| formula | symmetry | case | functional | remark | hydrostatic tensile stress (at 4% mean linear strain) [GPa] |
|---|---|---|---|---|---|
| rhombohedral NbLiO₃ | No. 161 | LiNbO3-type structure, in hydrostatic tension | RPBE | past the first instability in r2SCAN | 5.56 |